With PW91, we obtain for the (1 0 1) NiCoSi$_4$ surface [P4/mmm] (6.2 Å film) (remark: doubtful: it includes the strain energy of another functional's geometry) a surface energy γ of 1.21 J/m^2.
With PET-OMAD-S (machine-learned potential), we obtain for the (11-20) AlGa$_3$N$_4$ surface [P3m1] (8.0 Å film) a surface energy γ of 1.95 J/m^2.
Calculations on the (001) surface of rock-salt ScP [Fm-3m] (15.9 Å film) with PBE yield a surface energy γ of 0.75 J/m^2.
With revPBE+D3(BJ), we obtain for the (11-20) Al$_2$PAs surface [R3m] (4.0 Å film) (remark: doubtful: it includes the strain energy of another functional's geometry) a surface energy γ of 0.99 J/m^2.